{"formula": "Sn2PtS3Se3", "sg": "Cm", "xc": "rVV10", "lowest optical phonon frequency at Γ (imaginary shown as negative) [1/cm]": 51.78}
{"formula": "MgScCu2", "sg": "P63/mmc", "xc": "MS-B86bl", "calculated electronic band gap [eV]": 0.0}
{"formula": "Zr3CuPd2Al3", "sg": "P-62m", "xc": "r2SCAN-L", "remark": "doubtful: it includes the strain energy of another functional's geometry", "formation energy [eV/atom]": -0.6}
{"formula": "Cu3Au-type Ni3In", "xc": "r2SCAN+rVV10", "mean density of states in a window of roughly ±0.2 eV centred on E_F [states/eV per atom]": 0.683, "⟨v_F⟩ [10⁵ m/s]": 3.004, "spin polarisation near the Fermi level [%]": -64.22, "largest atomic spin magnetic moment [Bohr magnetons]": 0.350}
{"formula": "CoNiCuGa2", "sg": "P3m1", "xc": "HSE06 hybrid DFT", "remark": "without LO-TO splitting", "highest Γ-point phonon frequency [1/cm]": 285}
{"formula": "MgCuAs", "sg": "P63/mmc", "xc": "PET-OMAD-S (machine-learned potential)", "lowest optical phonon frequency at Γ (imaginary shown as negative) [1/cm]": -70.33}
{"formula": "CsSbCl6", "sg": "R-3", "case": "+2.4% biaxial strain in the (0001) plane, other dimensions held", "xc": "RS-DDH", "calculated minimum direct band gap [eV]": 4.956}
{"formula": "ScGaAl3N5", "sg": "Imm2", "xc": "r2SCAN meta-GGA", "lowest optical phonon frequency at Γ (imaginary shown as negative) [1/cm]": 132.2, "mean clamped-ion dielectric constant": 4.963, "directionally averaged long-wavelength refractive index": 2.228}
{"formula": "Mo3As", "sg": "Pm-3n", "xc": "DFT-LDA", "volume per atom [Å3/atom]": 15}
{"formula": "SrMg2AsP", "sg": "P3m1", "case": "1 + 1 superlattice", "xc": "r2SCAN meta-GGA", "mass density [g cm⁻³]": 3.340, "average nearest-neighbour interatomic distance [Å]": 2.736, "cell parameter a [Å]": 4.352, "cell length c [Å]": 7.337, "mean separation ⟨d⟩ between arsenic and its 4 closest neighbors [Å]": 2.662, "mean separation ⟨d⟩ between phosphorus and its 4 closest neighbors [Å]": 2.622}
{"formula": "CoPtGe", "sg": "F-43m", "case": "on the lattice of RhPtGe", "xc": "SCAN", "remark": "doubtful", "net magnetic moment μ [μB/atom]": 0.4}
{"formula": "MgAg2SnSe4", "sg": "P-42m", "case": "ε = +3% along [001], all other strain components zero", "xc": "GGA-PBEsol", "mean density of states in a window of roughly ±0.2 eV centred on E_F [states/eV per atom]": 0.118, "strain energy [meV per atom]": 4.634, "uniaxial tensile stress (negative in compression) [GPa]": 1.824}
{"formula": "CaCdBr2", "sg": "R-3m", "xc": "DFT-LDA", "volume per atom [Å3/atom]": 32}
{"formula": "HfZrCu", "sg": "P4/mmm", "xc": "DFT-LDA", "formation energy [eV/atom]": -0.1}
{"formula": "MgCd2Se3", "sg": "Cmc21", "case": "+2% biaxial strain parallel to (001)", "xc": "WC", "volume per atom [Å3/atom]": 28}
{"formula": "Y3Tl3S3TeSe2", "sg": "Cm", "xc": "r2SCAN meta-GGA", "mass density [g cm⁻³]": 6.092, "average nearest-neighbour interatomic distance [Å]": 2.920, "cell parameter a [Å]": 7.165, "unit cell dimension b [Å]": 12.41, "cell length c [Å]": 8.098, "conventional-cell β [deg]": 107.3}
{"formula": "Ca2PtSe", "sg": "R-3m", "xc": "PET-OMat-S+D3(BJ) (machine-learned potential)", "formation energy [eV/atom]": -1.3}
{"formula": "Fr2Rb6TeSe3", "sg": "Fmm2", "xc": "MS0", "harmonic average of the effective mass of holes over crystal directions [mₑ]": 2.041, "FrRb3Te2–FrRb3Se2 mixing energy (P-4m2 endmembers as reference) [meV per atom]": 4.989}
{"formula": "CsK3SSe", "sg": "R3m", "xc": "r2SCAN meta-GGA", "static k value": 6}
{"formula": "MgCd3SeTe3", "sg": "Amm2", "xc": "GLLB-SC", "harmonic average of the effective mass of holes over crystal directions [mₑ]": 0.303}
{"formula": "MgHg3ZnTe5", "sg": "R3m", "xc": "HISS", "m_e* [mₑ]": 0.07}
{"formula": "HfTa2W3C6", "sg": "P4/mmm", "case": "in the HfTa2Nb3C6 lattice", "xc": "HISS", "mean density of states in a window of roughly ±0.4 eV centred on E_F [states/eV per atom]": 0.310}
{"formula": "Y4CuAg3Sn2", "sg": "Cm", "xc": "SevenNet-0 (machine-learned potential)", "maximum zone-centre vibrational frequency of the computational cell [1/cm]": 169.3}
{"formula": "Sr4SnTe5", "sg": "I4/mmm", "case": "uniaxial strain ε = -0.75% along [001]", "xc": "GW (G₀W₀@PBE)", "calculated minimum direct band gap [eV]": 1.227}